[DFT (PBEsol)] tetragonal YLa2MgO (P4/mmm, No. 123), neutral Mg-on-La antisite (Mg_La), 30-atom host supercell, chemical potentials taken from the elemental phases: E_f = 1.0 eV
[r²SCAN+rVV10] trigonal Mg6Ba2Ge3 (P31m, No. 157), neutral interstitial N (N_i), 33-atom host supercell, chemical potentials taken from the elemental phases: E_f = -1.4 eV
[rev-vdW-DF2] trigonal PtRhSr6 (P-31c, No. 163), neutral Pt self-interstitial (Pt_i), 32-atom host supercell, chemical potentials taken from the elemental phases (remark: doubtful: it includes the strain energy of another functional's geometry): E_f = -1.4 eV
[r²SCAN-L] rhombohedral Ti5Si (R32, No. 155), neutral interstitial N (N_i), Ti-rich limit, 24-atom supercell (remark: doubtful: it includes the strain energy of another functional's geometry): E_f = -2.4 eV
[GAM] Ta2WRu9 (P4/mmm), neutral Ru vacancy (site 1 of 4), 48-atom cell, from the pure elements (remark: doubtful: it includes the strain energy of another functional's geometry): E_f = 3.6 eV
[DFT (PBEsol)] Ca2AuAg (Fm-3m), neutral Ag vacancy, 32-atom cell, from the pure elements: E_f = 0.5 eV
[DFT (r2SCAN)] trigonal PdHf6As2 (P31m, No. 157), neutral Hf self-interstitial (Hf_i), 27-atom host supercell, chemical potentials taken from the elemental phases: E_f = 4.1 eV
[DFT (PBEsol)] monoclinic In2B2As3Sb (Cm, No. 8), neutral In-on-Sb antisite (In_Sb), 48-atom host supercell, chemical potentials taken from the elemental phases: E_f = -0.7 eV
[hybrid DFT (HSE06)] L12 YPd3 (Pm-3m), neutral Pd vacancy, 32-atom cell, Pd-rich (remark: doubtful: it includes the strain energy of another functional's geometry): E_f = 1.8 eV
[DFT (LDA)] monoclinic Cu4Hf3Si4 (C2/m, No. 12), neutral interstitial H (H_i), 33-atom host supercell, chemical potentials taken from the elemental phases (remark: doubtful: it includes the strain energy of another functional's geometry): E_f = 0.1 eV
[r²SCAN+SOC] monoclinic Tl3SCl (C2/m, No. 12), neutral Tl self-interstitial (Tl_i), 30-atom host supercell, chemical potentials taken from the elemental phases (remark: doubtful: it includes the strain energy of another functional's geometry): E_f = 1.0 eV
[MACE-MPA-0 (machine-learned potential)] tetragonal Sn5Pt5Nb4 (I-4, No. 82), neutral Nb-on-Sn antisite (Nb_Sn) (4-fold site), 28-atom host supercell, chemical potentials taken from the elemental phases: E_f = 2.6 eV
[PET-OMAD-S+D3(BJ) (machine-learned potential)] rhombohedral AlGa6N3P4 (R3m, No. 160), neutral Al-on-Ga antisite (Al_Ga) (site 2 of 6), 42-atom host supercell, chemical potentials taken from the elemental phases: E_f = -0.2 eV
[PET-OMAD-S (machine-learned potential)] Pd5Al3 (P63/mcm), neutral Xe interstitial, 32-atom cell, Al-rich: E_f = 6.4 eV
[r²SCAN+SOC] Ti3Nb2 (I4/mmm), neutral H interstitial, 25-atom cell, Nb-rich (remark: doubtful: it includes the strain energy of another functional's geometry): E_f = -0.6 eV
[DFT (LDA)] monoclinic Ga6PAs4Sb (Cm, No. 8), neutral As vacancy (V_As) (site 4 of 4), 36-atom host supercell, chemical potentials taken from the elemental phases (remark: doubtful: it includes the strain energy of another functional's geometry): E_f = 3.0 eV